First-principles data

[r2SCAN+rVV10] monoclinic In2Ba2Sb3 (space group C2/m, No. 12): ρλ figure of merit along the worst transport axis = 331 ×10⁻¹⁶ Ω m²
[r2SCAN+U+rVV10] MnCrI4 (space group C2/m): Bader partial charge averaged over Mn sites = 1.21 e, Bader partial charge averaged over Cr sites = 1.13 e, Bader partial charge averaged over I sites = -0.59 e
[r2SCAN+U] Na2CoV2O4F6·2H2O (space group P21/c): electron effective mass m* = 7.10 m₀
[r²SCAN] MgHfPtZn (space group F-43m): elastic constant C11 = 166 GPa, elastic constant C12 = 118 GPa, elastic constant C44 = 74.8 GPa
[r2SCAN+U] orthorhombic Fe2Li2SiO6 (space group C222, No. 21): shortest Si–O bond length = 1.62 Å, shortest Fe–O bond length = 1.85 Å, shortest Li–O bond length = 2.01 Å
[r2SCAN+rVV10] Rb3Sc2CrTe6 (space group C2/m): magnitude of the Cr quadrupole coupling constant = 0.899 MHz, Cr NQR frequency ν_NQR (highest line) = 0.509 MHz
[r²SCAN] tetragonal Ga2CuPt4Ni (space group P4/mmm, No. 123): ρλ figure of merit along the worst transport axis = 23.7 ×10⁻¹⁶ Ω m²
[r²SCAN] HoOsB2 (space group Pnma): elastic constant C11 = 381 GPa, elastic constant C12 = 92.4 GPa, elastic constant C13 = 141 GPa, elastic constant C22 = 439 GPa, elastic constant C23 = 164 GPa, elastic constant C33 = 389 GPa
[r²SCAN] tetragonal Sn4GaPd3La2 (space group P-4m2, No. 115): real part of the dielectric constant at a wavelength of 633 nm = -3.2, ε_2 at 633 nm = 20
[r²SCAN] cubic ZnAuTiMg (space group F-43m, No. 216): Ti-3d N(E_F) per eV per Ti atom = 1.36, Au-5d N(E_F) per eV per Au atom = 0.13, Zn-3d N(E_F) per eV per Zn atom = 0.009
[r²SCAN] HfVAl (space group Imma): principal EFG component V_zz at the Hf site = -8.94 ×10²¹ V/m², η of the EFG at Hf = 0.18, magnitude of the Hf quadrupole coupling constant = 728 MHz, Hf NQR frequency ν_NQR (highest line) = 156 MHz, principal EFG component V_zz at the V site = -1.48 ×10²¹ V/m², η of the EFG at V = 0.11
[r2SCAN+rVV10] trigonal TcCuCsBr6 (space group P312, No. 149): magnetic moment per atom = 0.00 μB/atom